First-principles data

Compound; Case; Theory; Remark; Thermodynamic threshold (T = 0 K) [eV]
dissociation of an isolated InF(OH) molecule into In(OH) and F⁻ upon capture of a free electron; -; ωB97M-V//ωB97X-D3(BJ); not checked against measurements; -0.49
the gas-phase dissociative ionization e⁻ + C2H3Cl → C2H3⁺ + Cl + 2 e⁻; parent molecule: chloroethylene; B2GP-PLYP-D3(BJ)//ωB97X-D3(BJ); this method's mean absolute error is over its lab check's limit; 12.54
gas-phase dissociative electron attachment e⁻ + TiCl(OMe)3 → Ti(OMe)3⁻ + Cl; -; r2SCAN-D4//ωB97X-D3(BJ); not checked against measurements; 4.61
the gas-phase dissociative ionization e⁻ + Al(OMe)2 → Al(OMe)⁺ + OCH3 + 2 e⁻; -; ωB97M-V//ωB97X-D3(BJ); not checked against measurements; 11.31
dissociative electron attachment to gas-phase ReO3H yielding ReO2H⁻ + O; -; PBE0-D3(BJ)//ωB97X-D3(BJ); not checked against measurements; 4.14
gas-phase dissociative ionization e⁻ + GeMe3(OCH2CF3) → GeMe2(OCH2CF3)⁺ + CH3 + 2 e⁻; -; B2GP-PLYP-D3(BJ)//ωB97X-D3(BJ); not checked against measurements; 9.81
gas-phase dissociative ionization e⁻ + SnCl2(thf) → SnCl2 + THF⁺ + 2 e⁻; thf: tetrahydrofuran; B2GP-PLYP-D3(BJ)//ωB97X-D3(BJ); not checked against measurements; 10.25
the gas-phase dissociative ionization e⁻ + IrO2F → IrO2 + F⁺ + 2 e⁻; -; CCSD(T)//ωB97X-D3(BJ); "not checked against measurements; some of this molecule's thresholds have a large triples correction"; 21.39
gas-phase ion-pair formation e⁻ + GeMe3(OAc) → GeMe2(OAc)⁺ + CH3⁻ + e⁻; -; B2GP-PLYP-D3(BJ)//ωB97X-D3(BJ); not checked against measurements; 9.16
gas-phase dissociative ionization e⁻ + Rh(OMe)2 → Rh(OMe)⁺ (rearranged) + OCH3 + 2 e⁻; -; ωB97M-V//ωB97X-D3(BJ); not checked against measurements; 9.91
the gas-phase dissociative electron attachment e⁻ + MoCl3(NCMe) → MoCl3⁻ + MeCN; NCMe: acetonitrile; ωB97M-V//ωB97X-D3(BJ); not checked against measurements; -1.75
gas-phase dissociative ionization e⁻ + Ta(allyl)Cl4 → TaCl4 + allyl⁺ + 2 e⁻; -; ωB97M-V//ωB97X-D3(BJ); not checked against measurements; 9.86
the gas-phase dissociative ionization e⁻ + Y(tBu)Cl2 → YCl2⁺ + tBu + 2 e⁻; -; PBE0-D3(BJ)//ωB97X-D3(BJ); not checked against measurements; 8.97
the gas-phase dissociative ionization e⁻ + Hguan → CH3CHNC(N(CH3)2)NHCH(CH3)2⁺ + CH3 + 2 e⁻; parent molecule: N,N'-diisopropyl-N'',N''-dimethylguanidine; PBE0-D3(BJ)//ωB97X-D3(BJ); -; 7.75
gas-phase ion-pair formation e⁻ + AlMe2(AsH3) → AlMe2⁻ + AsH3⁺ + e⁻; -; PBE0-D3(BJ)//ωB97X-D3(BJ); not checked against measurements; 9.30
appearance of Br⁺ from gaseous SiHBr2 under electron impact (co-products: SiHBr + 2 e⁻); -; B2GP-PLYP-D3(BJ)//ωB97X-D3(BJ); not checked against measurements; 14.35
dissociative electron attachment to gas-phase OsO2Cl2 yielding OsOCl2⁻ + O; -; ωB97M-V//ωB97X-D3(BJ); not checked against measurements; 2.05
the gas-phase ion-pair formation e⁻ + B(NMe3) → B⁻ + NMe3⁺ + e⁻; -; B2GP-PLYP-D3(BJ)//ωB97X-D3(BJ); not checked against measurements; 8.39
dissociative electron attachment to gas-phase MnH(CO)3 yielding Mn(CO)3⁻ + H; -; PBE0-D3(BJ)//ωB97X-D3(BJ); "not checked against measurements; a ground state's spin is unsure"; 1.04
reaction AlBrI(g) + e⁻ → AlBr⁺(g) + I(g) + 2e⁻; -; ωB97M-V//ωB97X-D3(BJ); not checked against measurements; 10.46
the gas-phase dissociative ionization e⁻ + SiMe3(NH2) → SiMe3⁺ + NH2 + 2 e⁻; -; B2GP-PLYP-D3(BJ)//ωB97X-D3(BJ); not checked against measurements; 10.74
the gas-phase dissociative ionization e⁻ + YCl3(NHMe2) → YCl3 + HNMe2⁺ + 2 e⁻; -; r2SCAN-D4//ωB97X-D3(BJ); not checked against measurements; 9.60
gas-phase ion-pair formation e⁻ + SiMe(NH2) → SiMe⁺ + NH2⁻ + e⁻; -; CCSD(T)//ωB97X-D3(BJ); not checked against measurements; 10.79
the gas-phase ion-pair formation e⁻ + ZrCl2(NH2)2 → ZrCl(NH2)2⁺ + Cl⁻ + e⁻; -; B2GP-PLYP-D3(BJ)//ωB97X-D3(BJ); not checked against measurements; 8.04
the gas-phase dissociative ionization e⁻ + AsH(OMe) → As(OMe) + H⁺ + 2 e⁻; -; CCSD(T)//ωB97X-D3(BJ); not checked against measurements; 16.43
process e⁻ + PH(OH) → PH⁻ + OH (DEA, gas phase); -; r2SCAN-D4//ωB97X-D3(BJ); not checked against measurements; 2.74
the gas-phase ion-pair formation e⁻ + Ru(C2H4)(CO)2 → Ru(CO)2⁻ + C2H4⁺ + e⁻; -; B2GP-PLYP-D3(BJ)//ωB97X-D3(BJ); not checked against measurements; 10.55
gas-phase dissociative ionization e⁻ + PMe2(NCO) → PMe2 + NCO⁺ + 2 e⁻; -; r2SCAN-D4//ωB97X-D3(BJ); not checked against measurements; 15.43
gas-phase dissociative ionization e⁻ + SiF3(StBu) → SiF3 + StBu⁺ (rearranged) + 2 e⁻; -; B2GP-PLYP-D3(BJ)//ωB97X-D3(BJ); not checked against measurements; 10.36
the gas-phase dissociative ionization e⁻ + SiCpH → SiCp⁺ + H + 2 e⁻; -; ωB97M-V//ωB97X-D3(BJ); not checked against measurements; 7.92
gas-phase dissociative ionization e⁻ + GeHMeCl → GeHCl⁺ + CH3 + 2 e⁻; -; B2GP-PLYP-D3(BJ)//ωB97X-D3(BJ); not checked against measurements; 11.07
electron-impact ion-pair formation from gas-phase InF2(OH) giving InF(OH)⁺ and F⁻; -; ωB97M-V//ωB97X-D3(BJ); not checked against measurements; 9.44